* ordered In<sub>0.5</sub>Ga<sub>1.5</sub>NAs [Pm, no. 6], neutral vacant Ga site (site 1 of 3), 32-atom cell: r2SCAN largest displacement magnitude among host-lattice atoms 0.532 angstrom